First-principles data

[r2SCAN+rVV10] BrI2Si (space group C2/m, no. 12), (0 2 1) facet: surface energy = 0.11 J/m²
[r2SCAN] ScNb2O6 (space group P42/mnm): density = 5.07 g/cm³, energy above competing phases = 49 meV/atom, cohesive energy = 6.89 eV/atom, states at Fermi level = 0.19 per eV per atom
[r2SCAN] HfPt2Si (space group Cmcm, no. 63), (1 3 1) facet: surface energy = 1.87 J/m²
[r2SCAN+DMFT at 600 K, paramagnetic] nickel pyrovanadate (space group P2_1/c, no. 14): largest instantaneous local moment along one axis by DMFT = 1.89 μB, paramagnet's largest lasting local moment along one axis by DMFT = 1.83 μB, gap of the paramagnet by DMFT = 3.08 eV